First-principles data

According to hybrid DFT (HSE06), substitutional erbium on the carbon site in 4H-silicon carbide (on the 2a site with 4 Si neighbours at a mean 1.89 Å) (remark: a further charge may be stable; a charge may not be stable; not checked against measurements) has a most positive thermodynamically stable charge state of 5 e.